wurtzite-derived Zn2SbN3 [Cmc21] by DFT (r2SCAN) => calculated density 6.32 g/cm3, signed distance to the hull of all other phases (positive above) 64 meV atom⁻¹, cohesion energy 3.29 eV/atom
Na₃TlLa₄Se₈ [R-3m, no. 166] by an optimally tuned hybrid (PBE-based) => short-range HFX fraction α_SR (tuned) 34.2 %, spread of the WF selected for tuning 4.08 Å²
BaTi5O11 [P21/c] by hybrid DFT (HSE06) => calculated VBM–CBM gap 4.38 eV
Ag7Te4 [P4332], element: Ag, temperature: 600, vacancies: 0 by PET-MAD corrected by r²SCAN+rVV10, by classical dynamics => log Ag tracer diffusivity (or upper bound) in the defect-free crystal at 600 K -4.71 log₁₀ of cm²/s, activation energy of silver self-diffusion in the defect-free crystal from molecular dynamics with a DFT-corrected interatomic potential 0.14 eV